[r2SCAN meta-GGA] WCo2Ni (P4/mmm), on the lattice of TiCo2Ni: net moment = 0.28 μB/atom
[r2SCAN meta-GGA] TiAgAu (I4mm): net moment = 0.22 μB/atom
[vdW-DF-C09] BaMnAs (P4/nmm): net moment = 0.63 μB/atom
[r²SCAN+rVV10] Cs2NiO2 (I4/mmm): net moment = 0.40 μB/atom
[HSE06 hybrid DFT] PrNiB2 (Amm2) (remark: not the ground state): net moment = 0.60 μB/atom
[HSE06 hybrid DFT] BaMnSO (P21/m): net moment = 0.00 μB/atom
[SCAN+rVV10] AgCuV2O4 (P-6m2): net moment = 0.40 μB/atom
[DFT-LDA] VGaCo2 (P4/mmm): net moment = 0.33 μB/atom; vs experiment: VGaCo2 (L2_1 Heusler, Fm-3m): saturation moment per atom = 0.48 μB